Simulation summary

crystal & symmetry & case & method & remark & surface energy [J/m²] \\
\hline
B2 CoGa & Pm-3m & (110) surface, 6.1 Å film & r2SCAN+rVV10 & doubtful: it includes the strain energy of another functional's geometry & 2.07 \\
orthorhombic ZrTi$_{2}$N$_{3}$ (001) & Immm, no. 71 & 18.4-Å-thick slab & PET-OMAD-S (machine-learned potential) & - & 3.21 \\
rhombohedral Au$_{6}$Cu (11-20) & R-3m, no. 166 & 5.8-Å-thick slab & EAM (force field) & - & 1.49 \\
Cu2InAlO4 & P-3m1 & (10-10) surface, 13.3 Å film & LDA & doubtful: it includes the strain energy of another functional's geometry & 0.62 \\
rhombohedral VTaC$_{2}$ (10-10) & R-3m, no. 166 & 5.2-Å-thick slab & rev-vdW-DF2 & doubtful: it includes the strain energy of another functional's geometry & 3.75 \\
orthorhombic Pt$_{2}$GeSi (010) & Pmc2$_{1}$, no. 26 & 18.0-Å-thick slab & PET-OMat-S (machine-learned potential) & - & 1.48 \\
trigonal InScN$_{2}$ (11-20) & P3m1, no. 156 & 7.1-Å-thick slab & PBEsol & - & 1.54 \\
hexagonal cadmium telluride (10-10) & - & 12.1-Å-thick slab & PET-OMAD-S+D3(BJ) (machine-learned potential) & - & 0.44 \\